At the BEEF-vdW level, a (001)-oriented NiSiO$_3$ surface [#15] (4.9 Å thick) shows a work function of 6.07 eV.